Calculated properties

[DFT (r2SCAN)] Co substituting for Al at the Σ5 (210)[001] symmetric tilt grain boundary in NiAl with the CsCl structure, solute swapped for an Al atom 2.1 Å from the plane of the boundary, one per 0.73 nm² of boundary area (remark: not checked against measurements): segregation energy from a substitutional site in bulk NiAl (negative if bound) = -0.03 eV
[DFT (r2SCAN)] Mn substituting for Ni at the coincidence interface of NiAl(110) with Ru(0001), substituting on the most open Ni site, one solute atom per 0.93 nm², matched at 8:15 surface cells, rotated by 30°, Ru strained by -0.2% and -2.2% (remark: not checked against measurements; an idealized interface, with no sites tried inside the Ru): segregation energy from a substitutional site in bulk NiAl (negative if bound) = -0.85 eV